Simulation summary

Within RPBE on r2SCAN geometries, Rh diffusing by the vacancy mechanism in cubic hafnium(III) nitride (space group Fm-3m, #225) (Hf-substitutional, in a pair with V_Hf, rich limits at Δμ$_{i}$ = 0 or zero vacancy formation energy, whichever is reached first, without other compounds) (remark: the same calculation in r2SCAN missed its lab check; diffusion in real samples may be far faster) is found to have an activation energy for diffusion including vacancy formation in the hafnium-rich limit of 3.38 eV and an activation energy for diffusion including vacancy formation in the nitrogen-rich limit of 2.61 eV.